We ran optB88-vdW//r2SCAN+rVV10 on the reaction Mo(cht)(CO)2* + H2 → Mo(cht)(CO)(H2)* + CO (with further changes of bonds) on amorphous HfO2 with 6.7 OH per nm², carrying the product of Mo(cht)(CO)3 → Mo(cht)(CO)2* + CO (1.19 nm² cell) (remark: not checked against measurements; one patch of a glass that a learned potential made; the precursor's own reaction is doubtful; the reference surface relaxed to a lower form; the surface rearranged as it relaxed) and found that its reaction energy (from the separated reactants to the adsorbed products) is 1.44 eV. When the reaction Ru(tmm)(CO)3 → Ru(tmm)(CO)2* + CO* (Ru(tmm)(CO)3 = tricarbonyl(trimethylenemethane)ruthenium) at a full inhibitor layer of pinacolborane (bound by HBpin → HBpin*; 2.2 per nm²) on bare TiN(100) (1.78 nm² cell, gas at 10 Pa) is calculated with transition-state theory on rev-vdW-DF2//r2SCAN+rVV10 (remark: not checked against measurements; from a constrained structure, not a true saddle; with estimated vibrations), the Arrhenius activation energy of the reaction from the adsorbed state (250 °C) is 1.31 eV, the log10 of the rate constant of the reaction from the adsorbed state in s⁻¹ (250 °C) is -1.3, the log10 of the reverse rate constant in s⁻¹ (250 °C) is 7.4 and the log10 of the forward rate per site in s⁻¹, ignoring the reverse reaction (250 °C) is -12.6. When trihydrido(trimethylamine)aluminium adsorbed on a full inhibitor layer of (dimethylamino)trimethylsilane (bound by SiMe3(NMe2) + H* → SiC3H9* + C2H7N; 2.8 per nm²) on a-SiO2 (4.1 OH/nm²) (simulation cell cross-section 1.45 nm²) is calculated with HSE06-D3(BJ)//r2SCAN+rVV10 (remark: not checked against measurements; one patch of a glass that a learned potential made; the slab has a lower form), the molecular adsorption energy (negative if bound) is -0.48 eV. We ran r2SCAN+rVV10 on the reaction Ru(EtCp)(dmpd) → C14H19Ru* + H* (by C-H scission; Ru(EtCp)(dmpd) = (2,4-dimethylpentadienyl)(ethylcyclopentadienyl)ruthenium) at a full inhibitor layer of 3-hexyne (bound by hexyne → C6H9* + ½ H2; 2.7 per nm²), less one molecule per cell, on clean Cu(111) (simulation cell cross-section 1.48 nm²) (remark: not checked against measurements; an unconfirmed saddle; the inhibitors move aside, over an unknown barrier) and found that its transition-state energy (relative to the separated reactants) is 0.66 eV, its activation barrier (from the adsorbed state) is 1.60 eV and its shift of the transition-state energy by the inhibitor (inhibited less uninhibited surface, each at its best site) is 0.73 eV.